Calculated properties

Task: estimate the HSE06 hybrid DFT result for CsNiInCl6 in P312.
Answer: calculated Eg^dir 5.00 eV

Task: estimate the r2SCAN meta-GGA result for CsAgTc2O8 in C2/m.
Answer: b-axis electron effective mass 3.9 m0, electron effective mass along a direction 7° from [100] 4.0 m0 and effective electron mass at 7° to the ab-plane normal 7.8 m0

Q: What does r2SCAN+U give for Pb2CoPuO6 in C2/m?
A: The hole effective mass along the b axis is 2.4 m0, the mh* (14° from c*) is 4.2 m0 and the hole eff. mass (14° from a) is 9.9 m0.

Q: What does r2SCAN meta-GGA give for Sr2Mg3Ga in R-3m (remark: metallic, and in good metals electrons carry most of the heat)?
A: The B/G is 1.49, the speed of sound (longitudinal) is 4.35 km s⁻¹, the transverse speed of sound is 2.59 km s⁻¹, the Debye sound velocity vD is 2.87 km s⁻¹, the Debye temp. is 279 K and the minimum lattice thermal conductivity κ_min is 0.57 W/m-K.

Task: estimate the r2SCAN+U result for TlFe(SO4)2 in R-3.
Answer: S 3p electron count per atom (filled states) 1.2, VBM-referenced center of mass of the occupied S 3p partial DOS -6.32 eV, O 2p electron count per atom (filled states) 4.9 and VBM-referenced center of mass of the occupied O 2p partial DOS -3.10 eV

Q: What does r2SCAN+U give for Sr3CeTi4O12 in Pm?
A: The V/N is 12.0 Å³/atom.

Q: What does r2SCAN meta-GGA give for Mg3AgZn2 in Cmmm?
A: The Mg–Zn nearest-neighbor distance is 2.82 Å and the Mg–Ag nearest-neighbor distance is 2.84 Å.

Q: What does r2SCAN meta-GGA give for Ti3Rh2Pd2 in C2/m?
A: The interband part of Im ε(ω) at a photon energy of 0.5 eV is 62, the interband part of Im ε(ω) at a photon energy of 0.75 eV is 55, the interband part of Im ε(ω) at a photon energy of 1 eV is 44, the interband part of Im ε(ω) at a photon energy of 1.25 eV is 32, the interband part of Im ε(ω) at a photon energy of 1.5 eV is 27 and the interband part of Im ε(ω) at a photon energy of 2 eV is 23.

Q: What does r2SCAN meta-GGA give for NaAu3Ge in Pa-3?
A: The interband part of Im ε(ω) at a photon energy of 3 eV is 9.9 and the interband part of Im ε(ω) at a photon energy of 5 eV is 5.3.

Task: estimate the r2SCAN+rVV10 result for K2Np2HfSe6 in C2/m.
Answer: μ_Np 3.69 μ_B and μ_Hf 0.06 μ_B

Q: What does r2SCAN meta-GGA give for Au2CuAl in I-4m2?
A: The interband part of Im ε(ω) at a photon energy of 3 eV is 11 and the interband part of Im ε(ω) at a photon energy of 5 eV is 5.8.

Q: What does r2SCAN meta-GGA give for Li3Y3TiS8 in R-3m?
A: The electron effective mass in the ab plane is 1.2 m0 and the electron effective mass along c is 6.0 m0.

Task: estimate the r2SCAN+rVV10 result for TlDySe2 in R-3m.
Answer: B0 47 GPa

Task: estimate the r2SCAN meta-GGA result for AcCoH6 in R-3m.
Answer: in-plane (ab) hole effective mass 12 m0 and mh* along c 12 m0

Q: What does r2SCAN meta-GGA give for YPd3As2 in C2/m?
A: The mean Bader effective charge QB of Y is 1.82 e, the mean Bader effective charge QB of Pd is -0.33 e and the mean Bader effective charge QB of As is -0.42 e.

Q: What does r2SCAN meta-GGA give for Ba3CuIn in C2/m?
A: The DOS at the Fermi level is 0.71 per eV per atom.

Task: estimate the r2SCAN+rVV10 result for Fr4O5At in I4.
Answer: total magnetic moment per atom 0.00 μB per atom

Task: estimate the r2SCAN meta-GGA result for Ba6Sr12Ca in R-3.
Answer: first-neighbor distance r(Sr–Sr) 4.14 Å and Ba–Ca nearest-neighbor distance 4.16 Å

Q: What does r2SCAN meta-GGA give for PbZrO4 in I41md?
A: The Pb 6s electron count per atom (filled states) is 0.9, the VBM-referenced center of mass of the occupied Pb 6s partial DOS is -6.95 eV, the Pb 6p electron count per atom (filled states) is 0.8, the VBM-referenced center of mass of the occupied Pb 6p partial DOS is -3.48 eV, the Zr 4d electron count per atom (filled states) is 1.6 and the VBM-referenced center of mass of the occupied Zr 4d partial DOS is -2.99 eV.

Q: What does r2SCAN+rVV10 give for CaIrCl6 in C2/m?
A: The formation energy per atom is -1.40 eV atom⁻¹.

Q: What does r2SCAN meta-GGA give for LiIrSb in P4/nmm?
A: The density of states at the Fermi energy including spin-orbit interaction is 0.48 per eV per atom.

Task: estimate the r2SCAN meta-GGA result for Pr3Pt2 in R-3.
Answer: ρλ along the worst axis 27.4 ×10⁻¹⁶ Ω m²

Task: estimate the r2SCAN+rVV10 result for Cs5RbI6 in C2/m.
Answer: pressure derivative of the band gap 198 meV/GPa, calculated band gap volume deformation potential -2.24 eV, calculated change in the smallest direct energy gap per unit volumetric strain -2.24 eV and bulk modulus (K) 11.3 GPa

Q: What does r2SCAN meta-GGA give for Ta6W in C2/m?
A: The B0 is 214 GPa.